{"formula": "α-quartz germanium dioxide", "case": "nearest-neighbor N_{O}–Al_{Ge} pair, charge +1, spin 1/2, about C1 symmetry, nucleus: Ge with 4 O at 1.72 to 1.88 Å, 2.92 Å from the atom with the most spin", "xc": "PBEsol on HSE06 geometries", "germanium-73 quadrupole coupling constant (QCC) [MHz]": -53.7, "∫(ρ↑ − ρ↓) dV over the atom's Voronoi cell [electrons]": 0.004}
{"formula": "C-type yttrium oxide", "case": "nearest-neighbor Hᵢ–Ge_{Y} pair, charge -1, spin 1/2, on the Y site with 6 O at a mean 2.28 Å, about C1 symmetry, nucleus: Ge with 2 O at 1.92 to 1.93 Å, part of the defect and with the most spin", "xc": "DD-PBE0 on HSE06 geometries", "remark": "this charge is never the stable one", "germanium-73 quadrupole coupling constant (QCC) [MHz]": 56.9, "∫(ρ↑ − ρ↓) dV over the atom's Voronoi cell [electrons]": 0.452}